Computed values

an O vacancy with added N near the interface of amorphous SiO2 on β-Ga2O3(-201) (β-Ga2O3, d = 1.0 Å from interface 1) was studied in r2SCAN (remark: one site in one model; a metastable level in HSE06; the passivant doesn't stay bonded at the defect; the defect moves or rebonds away from this site; includes a wider rearrangement of the stack; the same calculation in HSE06 missed its lab check), where its charge transition level (CTL) +4/+3 with the β-Ga2O3 VBM set to zero equals 1.21 eV.
Within HISS, an O vacancy near the interface of amorphous Al2O3 on β-Ga2O3(-201) (3.3 Å into the β-Ga2O3 from interface 1, at a site bonded to 3 Ga) (remark: one site in one model; a metastable level in HSE06; the same calculation in HSE06 missed its lab check) is found to have a charge transition level (CTL) +2/+1 with the β-Ga2O3 VBM set to zero of 3.91 eV and a charge transition level (CTL) +1/0 with the β-Ga2O3 VBM set to zero of 3.60 eV.